DFT results

When Pb_{Bi} in NiBi2 (space group Pa-3) (1 in every 16 substituted) is calculated with r²SCAN, the substitution energy is 0.2 eV.